Calculated properties

A (100) slab of SnIn₅Mg₆ [Immm] (outermost layer SnIn5Mg6, subsurface SnIn5Mg6) was studied in r²SCAN, where its tensile surface stress τ averaged over in-plane directions equals 1.6 N/m.

A (110) slab of elpasolite dicesium sodium yttrium hexachloride (outermost layer half a layer of Cl, subsurface Cs₂NaYCl₂, from the bulk band edges) was studied in r²SCAN+rVV10, where its ionization potential (IP) equals 7.72 eV.